At the r²SCAN level, interstitial H next to interstitial H in cubic Sc2O3 [Ia-3] (charge 0, C1 symmetry, local vibrational mode: the 4th highest of 4, mainly a rattling of the whole H2 molecule) (remark: the structure may be metastable in r2SCAN) shows a mode kinetic energy fraction on the second of the defect's two H atoms of 0.64, a kinetic energy distribution (KED) fraction for one of the two H atoms in the defect of 0.15 and a displacement angle θ relative to ⟨110⟩ (other H of the two in the defect) of 10 degrees.
According to r²SCAN, C on Si's site next to interstitial H in 3C-SiC [F-43m] (3C polytype, charge +1, C3v symmetry, local vibrational mode: the 3rd highest of 4, mostly of atoms other than the defect's H and C, in a phonon gap) has a fraction of the mode's kinetic energy on one C atom 1.54 Å from the defect C (largest among 3 such atoms) of 0.29, a proportion of the mode's vibrational kinetic energy localised on one C neighbour 1.54 Å from the C of the defect (2nd highest of 3 such neighbours) of 0.29 and a weight in the mode's kinetic energy distribution (KED) of a single C at 1.54 Å from the defect C, 3rd highest of 3 such atoms of 0.28.